First-principles data

Calculations on a neutral vacancy on the In sublattice in chalcopyrite LiInSe2 (I-42d) (32-atom host supercell) with PBEsol yield an average outward movement of the atoms coordinating the defect site of -0.263 angstrom and a largest atomic shift in the host crystal of 4.085 angstrom.
With PBEsol, we obtain for a neutral vacancy on the Al sublattice (next to 3 Ag and 9 Al) in AgAl6 (C2/m) (28-atom host supercell) an average outward movement of the atoms coordinating the defect site of -0.056 angstrom and a largest atomic shift in the host crystal of 0.107 angstrom.
With r2SCAN, we obtain for a neutral vacancy on the Li sublattice in griceite (LiF) (54-atom host supercell) an average outward movement of the atoms coordinating the defect site of 0.094 angstrom and a largest atomic shift in the host crystal of 0.098 angstrom.
With PBEsol, we obtain for a neutral vacancy on the B sublattice in AlBN2 (P3m1) (36-atom simulation cell, -1.6% equibiaxial strain parallel to (0001)) an average outward movement of the atoms coordinating the defect site of 0.275 angstrom and a largest atomic shift in the host crystal of 0.370 angstrom.
Calculations on a neutral vacancy on the O sublattice in cubic ReO3 (32-atom host supercell) with r2SCAN yield an average outward movement of the atoms coordinating the defect site of 0.006 angstrom and a largest atomic shift in the host crystal of 0.080 angstrom.
Calculations on a neutral vacancy on the La sublattice in LaPtSb (F-43m) (24-atom host supercell) with PBEsol yield an average outward movement of the atoms coordinating the defect site of -0.074 angstrom and a largest atomic shift in the host crystal of 0.129 angstrom.
With PBEsol, we obtain for a neutral Zn vacancy (next to 3 S and 1 Se) in Cd2Zn2S3Se (P3m1) (32-atom cell) an average outward movement of the atoms coordinating the defect site of -0.069 angstrom and a largest atomic shift in the host crystal of 0.321 angstrom.
Calculations on a neutral vacancy on the O sublattice (site 5 of 6) in MgZnO2 (P3m1) (36-atom host supercell) with PBEsol yield an average outward movement of the atoms coordinating the defect site of -0.091 angstrom and a largest atomic shift in the host crystal of 0.312 angstrom.
Calculations on a neutral vacancy on the Al sublattice (site 6 of 6) in GaAl6PAs6 (P1) (28-atom host supercell) with PBEsol yield an average outward movement of the atoms coordinating the defect site of -0.191 angstrom and a largest atomic shift in the host crystal of 0.277 angstrom.
Calculations on a neutral vacancy on the O sublattice (next to 4 Ca and 2 Cd) in CaCdO2 (P4/mmm) (32-atom host supercell) with PBEsol yield an average outward movement of the atoms coordinating the defect site of 0.027 angstrom and a largest atomic shift in the host crystal of 0.098 angstrom.
With r2SCAN, we obtain for a neutral vacancy on the Al sublattice in InSc2AlN4 (P-4m2) (32-atom host supercell) an average outward movement of the atoms coordinating the defect site of 0.471 angstrom and a largest atomic shift in the host crystal of 0.472 angstrom.
With PBE, we obtain for a neutral vacancy on the As sublattice in Al4PAsSb2 (R3m) (32-atom host supercell) an average outward movement of the atoms coordinating the defect site of -0.300 angstrom and a largest atomic shift in the host crystal of 1.023 angstrom.
Calculations on a neutral vacancy on the Mg sublattice in MgZnSe2 (P3m1) (36-atom host supercell) with PBEsol yield an average outward movement of the atoms coordinating the defect site of -0.218 angstrom and a largest atomic shift in the host crystal of 0.261 angstrom.
Calculations on a neutral Ru-on-B antisite in ThRu3B2 (P6/mmm) (36-atom cell) with r2SCAN yield an average outward movement of the atoms coordinating the defect site of 0.162 angstrom and a largest atomic shift in the host crystal of 0.499 angstrom.
Calculations on a neutral vacancy on the Nb sublattice in Nb2CAl MAX phase (P63/mmc) (32-atom host supercell) with r2SCAN yield an average outward movement of the atoms coordinating the defect site of 0.005 angstrom and a largest atomic shift in the host crystal of 0.079 angstrom.
Calculations on a neutral Al vacancy (4-fold site) in sillimanite (Al2SiO5) (Pnma) (32-atom cell) with r2SCAN yield an average outward movement of the atoms coordinating the defect site of 0.107 angstrom and a largest atomic shift in the host crystal of 0.268 angstrom.
Calculations on a neutral vacancy on the Ta sublattice (next to 6 Si, 2 Ta and 4 W) in Ta2WTiSi4 (Pmm2) (32-atom host supercell) with r2SCAN yield an average outward movement of the atoms coordinating the defect site of -0.107 angstrom and a largest atomic shift in the host crystal of 0.309 angstrom.
Calculations on neutral Ta on the Te site (next to 3 Ta) in TiTaTe4 (P-3m1) (24-atom host supercell) with PBE+D3(BJ) yield an average outward movement of the atoms coordinating the defect site of -0.331 angstrom and a largest atomic shift in the host crystal of 0.364 angstrom.
Calculations on a neutral vacancy on the Ti sublattice in β-Ti3Au (32-atom host supercell) with r2SCAN yield an average outward movement of the atoms coordinating the defect site of -0.023 angstrom and a largest atomic shift in the host crystal of 0.247 angstrom.
With r2SCAN, we obtain for neutral As on the P site in InGaPAs (Pmm2) (32-atom host supercell) an average outward movement of the atoms coordinating the defect site of 0.063 angstrom and a largest atomic shift in the host crystal of 0.067 angstrom.
Calculations on a neutral vacancy on the Hf sublattice in HfZrO4 (P-4m2) (24-atom host supercell) with PBEsol yield an average outward movement of the atoms coordinating the defect site of 0.068 angstrom and a largest atomic shift in the host crystal of 0.221 angstrom.
Calculations on neutral Ge on the Sn site in SnGeO4 (Cmmm) (24-atom host supercell) with PBEsol yield an average outward movement of the atoms coordinating the defect site of -0.103 angstrom and a largest atomic shift in the host crystal of 0.133 angstrom.
Calculations on a neutral vacancy on the Ru sublattice (site 2 of 3) in Ru5Pt (P-6m2) (24-atom simulation cell, +1.5% equibiaxial strain parallel to (0001)) with PBE yield an average outward movement of the atoms coordinating the defect site of -0.039 angstrom and a largest atomic shift in the host crystal of 0.116 angstrom.
With r2SCAN, we obtain for a neutral vacancy on the Cd sublattice in chalcopyrite CdSnAs2 (I-42d) (32-atom host supercell) an average outward movement of the atoms coordinating the defect site of -0.307 angstrom and a largest atomic shift in the host crystal of 0.322 angstrom.